At the HISS level, La on Si's site with added H near the interface of nitrided SiO2 on the polar faces of 4H-SiC (depth 2.9 Å into 4H-SiC measured from interface 1, the (0001) Si face of 4H-SiC facing nitrided SiO2) (remark: one site in one model; a broken-symmetry spin state; not checked against measurements) shows a transition level above valence band of 4H-SiC (+2/+1) of 0.32 eV.